Computed values

threefold-coordinated As with a dangling bond, bonded to one As, one Ga and one In, near the interface of Al2O3 on the As-terminated In0.5Ga0.5As(001) surface, 1.3 Å into the In0.5Ga0.5As from interface 1, the upper As-terminated (001) face of In0.5Ga0.5As against Al2O3, total charge -1, reaction: As-H → bare As + H in a nearby bond by HSE06 (remark: one path at one site in one model; the bonds that change differ from those named; an end point may not be fully relaxed; may include a change elsewhere in the stack; more than one step, with one saddle converged; not checked against measurements) => energy of the transition state relative to the neutral passivated site alone and an electron at the conduction edge of In0.5Ga0.5As 1.37 eV